Computed values

[MACE-MPA-0 (machine-learned potential)] HfMn3Fe3SiGe5 (space group P2), +1.6% biaxial strain in the (100) plane: strain-induced change in total energy = 5.974 meV per atom, mean biaxial stress (tension positive) = 4.213 GPa
[PET-OMat-S (machine-learned potential)] In2GaAsSb2 (space group Imm2), +3.6% biaxial strain in the (010) plane: strain-induced change in total energy = 20.73 meV per atom, mean biaxial stress (tension positive) = 2.767 GPa
[PET-OMat-S (machine-learned potential)] Ti₂MnO₄ spinel, +3% [001] uniaxial strain: strain-induced change in total energy = 1.979 meV per atom, tension-positive uniaxial stress = 2.334 GPa
[PBE] ordered Hg₀.₅Zn₀.₅Se₀.₅Te₀.₅ (space group R3m, rhombohedral), uniaxial ε_[112̄0] = +2%, ε⊥ = 0: strain-induced change in total energy = 2.499 meV per atom, tension-positive uniaxial stress = 1.325 GPa
[PET-OMAD-S (machine-learned potential)] GePbCSn (space group P-4m2), -1.6% biaxial strain in the (001) plane: strain-induced change in total energy = 3.172 meV per atom, mean biaxial stress (tension positive) = -1.409 GPa
[PET-OMAD-S (machine-learned potential)] PbAu₂Na₂Ge (space group Cm, monoclinic), +1.5% equibiaxial strain in (001): strain-induced change in total energy = 1.871 meV per atom, mean biaxial stress (tension positive) = 0.911 GPa
[LDA] SnPbS₂ (space group R3̄m, rhombohedral), +0.5% equibiaxial strain in (112̄0): strain-induced change in total energy = 0.449 meV per atom, mean biaxial stress (tension positive) = 0.602 GPa
[r2SCAN] sphalerite zinc telluride, +2.4% biaxial (001) strain at constant perpendicular cell length: strain-induced change in total energy = 10.75 meV per atom, mean biaxial stress (tension positive) = 2.377 GPa